Calculated properties

Task: estimate the DFT-LDA result for a two-dimensional structure of monoclinic PbGeI$_{4}$ in #12 (layer count 2).
Answer: E$_{vac}$ − E$_{VBM}$ 6.35 eV

Q: What does r2SCAN meta-GGA give for a neutral Cu monovacancy in tetragonal AgCu$_{2}$I$_{4}$ (silver copper iodide) in #111 (28-atom supercell, referenced to the pure elements)?
A: The defect formation energy is 0.94 eV.

Q: What does r²SCAN+SOC give for Mo on the vanadium site in Cr3Si-type V$_{3}$Ni (substitution level 1/24) (remark: doubtful: it includes the strain energy of another functional's geometry)?
A: The substitution energy E$_{sub}$ is 0.36 eV.

Task: estimate the rev-vdW-DF2 result for the (110) surface plane of tetragonal Ba$_{2}$Se$_{3}$ (barium selenide) in #109 (10.7 Å thick film).
Answer: calculated E$_{g}$ (direct) 1.131 eV